First-principles data

triclinic Sc2Al3SiGe [P-1, triclinic], (001) in-plane biaxial strain of +1.5%
functional: HSE03
density of states within about 0.4 eV of the Fermi level: 0.268 states/eV per atom

tetragonal Ca3Fe2O5I2 [I4/mmm, tetragonal]
functional: mBEEF
density of states within about 0.4 eV of the Fermi level: 0.188 states/eV per atom
spin polarisation near the Fermi level: -58.94 %
largest spin moment on one atom: 3.979 μB

cubic Cu2ZnO4 [Fd-3m, cubic]
functional: v2-sregTM
density of states within about 0.4 eV of the Fermi level: 0.282 states/eV per atom
spin polarisation near the Fermi level: 56.09 %
largest spin moment on one atom: 0.952 μB

ZnMoN2 [P-6m2]
functional: HISS
density of states within about 0.4 eV of the Fermi level: 0.255 states/eV per atom